First-principles data

HSE06 run on Sr2Ni3 (space group Cmce), (110) surface, 6.7 Å film finished: calculated energy gap = 0.00 eV
HSE06 run on CsRbAg2SSe (space group Pm) finished: calculated energy gap = 2.64 eV
HSE06 run on CaPtAl2(11-20) slab (space group R3m), film 8.6 angstroms in thickness finished: work function φ = 3.89 eV
r2SCAN+rVV10 run on Ca2MnWN4 (space group Pmn21), V_N× defect (site 2 of 3), 32 atoms per supercell finished: total magnetic moment per cell = 1 Bohr magnetons, highest spin magnetic moment among all atomic sites = 4.058 Bohr magnetons